amorphous InGaZnO₄, O atom (bonded to 1 In, 1 Ga and 2 Zn; 2.69 Å from the defect) at an O vacancy holding one H (charge -1; as H on metal; the missing O was bonded to 1 In and 3 Zn; nearest metals Zn at 1.7 Å, Zn at 1.9 Å, Zn at 2.6 Å, In at 3.1 Å and Ga at 3.3 Å) by DFT-r2SCAN (remark: not checked against measurements; a learned potential made the glass; metals trap two of the electrons, and in HSE06 such forms are almost never as stable as charge +1; without the cell's charged background, about 0.2 eV higher per unit of positive charge; with the core hole its sign may differ) => initial-state O 1s binding-energy shift (relative to its element's mean in the defect-free film) 0.71 eV, initial-state O 1s binding-energy shift (relative to the same atom without the defect) 0.21 eV